cubic WN (tungsten mononitride) in No. 221, bound He–vacancy pair, with the vacancy on the W site,, He coordination: 4 N, includes vacancy creation, reference states: gaseous He, pure element for removed W
functional: r²SCAN+rVV10 on rescaled r²SCAN geometries
remark: not checked against measurements
heat of solution without zero-point correction: 5.47 eV
E_sol incl. r2SCAN ZPE: 5.58 eV

single Rh interstitial in amorphous SiOₓ, x = 1.75, charge state q = 0, lowest-energy site per supercell, averaged over supercells
functional: PBEsol on r²SCAN geometries
remark: not checked against measurements; the glass is a bond-switching model
E_sol (ref. bulk Rh): 2.55 eV
solution energy relative to a free rhodium atom: -4.13 eV

amorphous Ga2O3 network, one N2 molecule, at the minimum-energy site of one simulation cell, centre 2.56 Å from the closest atom of the guest-free glass, closest contact N···O = 2.57 Å
functional: r²SCAN on r²SCAN+rVV10 geometries
remark: not checked against measurements; a learned potential made the glass
energy of solution from the gas phase (negative if energetically favourable): 0.53 eV

hexagonal TaSi2 (tantalum disilicide) in No. 180, K_Ta, element-rich limits at μi = μi(pure element) or where a vacancy formation energy reaches zero, other compounds neglected
functional: r2SCAN
remark: not checked against measurements
dissolution energy of K from bulk K (Ta-rich): 7.17 eV
dissolution energy of K from bulk K (Si-rich): 5.80 eV

interstitial In in amorphous Ru72B28, initially placed in the largest voids and relaxed, averaged over sites
functional: r2SCAN
remark: not checked against measurements; a learned potential made the glass
E_sol (ref. bulk In): 1.54 eV

tetragonal NbAl3 (niobium trialuminide) in No. 139, N_i, energetically preferred site, N with 5 Al and 1 Nb neighbors, referenced to N2 gas
functional: r²SCAN+rVV10 on rescaled r²SCAN geometries
remark: not checked against measurements
heat of solution without zero-point correction: 0.58 eV
E_sol incl. r2SCAN ZPE: 0.60 eV

Ta in Im-3m, La on Ta's site
functional: PBEsol on r²SCAN geometries
remark: not checked against measurements
dissolution energy of La, referenced to bulk La: 2.20 eV

hexagonal Ti5Si3 (pentatitanium trisilicide) in No. 193, Sb_Si, element-rich limits at μi = μi(pure element) or where a vacancy formation energy reaches zero, other compounds neglected
functional: RPBE on r²SCAN geometries
remark: not checked against measurements
dissolution energy of Sb from bulk Sb (Ti-rich): -0.96 eV
dissolution energy of Sb from bulk Sb (Si-rich): 1.04 eV